First-principles data

Bi3Sn2Ag (space group Cc) | optB88-vdW (remark: doubtful: it includes the strain energy of another functional's geometry) | formation enthalpy 0.16 eV atom⁻¹
GaAl2Zr6C3 (space group C2/m), -1% biaxial strain in the (001) plane | PET-OMAD-S (machine-learned potential) | volume 16.5 Å³ per atom
SnIn2AgAu2 (space group P-4m2) | LDA | density of states N(E) averaged over approximately EF ± 0.2 eV 0.323 states/eV per atom
Cd4Sr2Ba2Si3Ge (space group I4mm) | r2SCAN+SOC | density of states N(E) averaged over approximately EF ± 0.4 eV 0.170 states/eV per atom
Mg2Pd3Ga (space group P-3m1), on the lattice of Mg2Pd3Sn | r2SCAN | mean nearest-neighbor separation 2.722 angstrom | average Ga-site bond length (8 nearest neighbors) 2.757 angstrom
La2PTe (space group R-3m), on the lattice of La2AsTe | r2SCAN | density of states N(E) averaged over approximately EF ± 0.2 eV 0.465 states/eV per atom | mean carrier speed at the Fermi energy 4.896 10⁵ m/s | unscreened plasma energy averaged over polarisation directions 3.274 eV | Drude ħω_p (ab-plane component) 3.546 eV | c-axis Drude plasma frequency 2.646 eV | direction-averaged ρλ 24.54 10⁻¹⁶ Ω m²
Cs2SeSO5 (space group P1) | PBEsol | Voigt–Reuss–Hill shear modulus 5.02 GPa | aggregate Young's modulus Y (VRH) 13.44 GPa | highest Γ-point phonon frequency of the simulation cell 1078 cm⁻¹ | Poisson's ratio (Hill) 0.339 | longitudinal sound velocity vl (polycrystalline) 2.412 km/s | polycrystalline shear wave velocity 1.189 km/s
Gd2S3-type Sc2O3 | HSE06 (remark: doubtful: it includes the strain energy of another functional's geometry) | formation enthalpy -3.58 eV atom⁻¹ [experimental value: Sc2O3 (Ia-3): formation enthalpy -1905 kJ/mol]
PbSc (space group Cmcm) | r2SCAN | density of states N(E) averaged over approximately EF ± 0.2 eV 0.581 states/eV per atom | mean carrier speed at the Fermi energy 4.612 10⁵ m/s
MoTa5 (space group P-3m1) | HSEsol+SOC | volume 17.2 Å³ per atom
Zn3MgS2Te2 (space group R3m) | rev-vdW-DF2 | computed band gap 0.44 eV
AgCu3Ba2O4 (space group C2/m) | PBEsol | volume 16.5 Å³ per atom